First-principles data

compound	space group	method	result
Tl2BiInS4	R-3m	r²SCAN	theoretical density 6.94 g/cc; energy relative to competing phases 15 meV/atom; cohesive energy 3.17 eV atom⁻¹
hexagonal PbLuLi	P6_3mc	r²SCAN	theoretical density 9.57 g/cc; cohesive energy 3.47 eV atom⁻¹; Fermi-level density of states 0.183 per eV per atom
ThBeC	P63/mmc	r2SCAN+rVV10	theoretical density 10.34 g/cc; energy relative to competing phases 71 meV/atom; cohesive energy 6.26 eV atom⁻¹; Fermi-level density of states 0.18 per eV per atom
monoclinic Ga2Mg2O5	C2/m	r²SCAN	theoretical density 4.92 g/cc; energy relative to competing phases 46 meV/atom; cohesive energy 5.06 eV atom⁻¹